Calculated properties

trigonal TlNi2S3 (space group P-3m1, No. 164) by HSE06 → calculated energy gap 1.0 eV
CaMoO3 (space group Pnma) by r2SCAN, for the best-conducting or the mean polarisation → lowest plasmon energy for the most conductive or the average polarisation 2.32 eV